Zr6MoRh intermetallic (I4/mmm, #139), (100) face, 4.6 Å thick by DFT-r2SCAN => surface energy 1.58 J m⁻²
YHBrI (P-3m1, #164), nanosheet, 2L by r2SCAN+rVV10 => electron band mass 1.46 m_0
AuCuIn4 intermetallic (P4/mmm, #123) by HSE12+SOC => calculated band gap 0.00 eV
ordered Mg0.2Hg0.6Zn0.2Te (Cm, #8) by DFT-r2SCAN => lattice constant a 7.907 Å, cell parameter along the b axis 4.565 Å, lattice constant c 18.88 Å
scandium manganese germanide (ScMnGe) (P4/nmm, #129), (001) face, 6.7 Å thick by DFT-r2SCAN => N(E) within ~0.2 eV of EF 0.361 states/eV per atom, spin polarization ratio near the Fermi energy -74.91 %, largest local magnetic moment (spin contribution) 3.900 μB
Sc2TeSe (R-3m), (11-20) surface, 13.8 Å film by DFT-HSE06 => WF 3.09 eV
Ba2LaRh intermetallic (P4/nmm, #129) by DFT-PBEsol => mean atomic volume 39.7 Å3/atom
scheelite-type CaMoO4, Ca-site Co, dopant: Co, 25% by PBEsol+DMFT => highest long-lived on-site d-electron moment in the paramagnetic (PM) phase 2.931 μB, largest instantaneous d-shell magnetic moment 2.950 μB
Ta2Ni3Al intermetallic (P63/mmc, #194), (10-10) face, 4.2 Å thick by DFT-r2SCAN => N(E) within ~0.2 eV of EF 1.021 states/eV per atom
Ca5Se4Te (I4/m) by OFR2 (remark: doubtful: it includes the strain energy of another functional's geometry) => formation energy from the elements -2.05 eV per atom
scandium hafnium phosphide (ScHfP2) (R-3m, #166), (10-10) face, 4.2 Å thick by DFT-r2SCAN => surface energy 1.49 J m⁻²
Cd2SnSiAs4 (I-4) by PET-OMat-S (machine-learned potential) => elastic modulus C44 34.04 GPa, Poisson's ratio (Hill) 0.288, isotropic aggregate VP 4.045 km/s, polycrystalline transverse sound velocity 2.208 km/s, elastic Debye temperature θD 243.9 K
Pt2Te (P63/mmc), I substituting for Te, 1 in 8 by rVV10 => N(E) within ~0.4 eV of EF 0.480 states/eV per atom
iron boride (FeB4) (Pnnm, #58), B-site C (6-fold site), 1-in-32 replacement by DFT-r2SCAN => N(E) within ~0.4 eV of EF 0.227 states/eV per atom
HgZn5Te6 (R3), neutral Zn-on-Te antisite (site 2 of 4), 24-atom cell, from the pure elements by DFT-r2SCAN => defect formation energy 4.00 eV
InScO3 (R3m), (11-20) surface, 6.8 Å film by DFT-PBEsol => surface energy 1.00 J m⁻²
CaZnSi (P63/mmc), (11-20) surface, 8.4 Å film by r2SCAN+rVV10 => ionization potential 3.78 eV
Ca3SiO (Imma, #74), Ca-site Zr (10-fold site), 1-in-18 replacement by PET-OMat-S (machine-learned potential) => ΔE_sub 1.55 eV
BaSrZnBi2 intermetallic (Cmc21, #36) by PET-OMat-S+D3(BJ) (machine-learned potential) => mean atomic volume 34.6 Å3/atom
ZrRh intermetallic (Cmcm, #63) by PET-OMAD-S (machine-learned potential) => incompressibility 165 GPa
CaAg2GeSi (I4mm, #107) by DFT-PBEsol => incompressibility 84 GPa
praseodymium thallium molybdenum oxide (PrTlMo2O8) (P4/nnc, #126) by LDA+U+SOC (remark: doubtful) => largest local magnetic moment (spin contribution) 1.853 μB
NaRuBi2O6 (P21/c), (001) surface, 12.0 Å film by DFT-PBEsol (remark: not the ground state) => surface energy 0.77 J m⁻²
Ca2NH (11-20) (R-3m, #166), 3.5 Å thick by r2SCAN+rVV10 => surface energy 1.14 J m⁻²